{"formula": "In6ReO12", "sg": "R-3, No. 148", "case": "neutral O_i defect, supercell of 38 atoms", "xc": "r2SCAN", "remark": "doubtful", "largest spin moment on one atom [μB]": 0.000}
{"formula": "(100)-oriented Co3Ag2Al surface", "sg": "C2/m, No. 12", "case": "16.2 Å slab", "xc": "r2SCAN", "largest spin moment on one atom [μB]": 1.930}
{"formula": "U3Pd3Sb4", "sg": "I-43d, No. 220", "xc": "TASK", "largest spin moment on one atom [μB]": 2.212}
{"formula": "La3Ti2N6", "case": "thin (101)-oriented layer, about 8 Å thick, orientation given in the ordered crystal's axes, with chromium in place of the outermost titanium", "xc": "PBEsol", "largest spin moment on one atom [μB]": 0.714}